Formula  Symmetry  Functional  Remark  ΔH$_{mix}$ relative to YGaI$_4$ (C2/m) and YGaCl$_4$ (C2/m) [meV atom⁻¹]
triclinic Y$_2$Ga$_2$ICl$_7$  P1  optB86b-vdW  doubtful: it includes the strain energy of another functional's geometry  8.328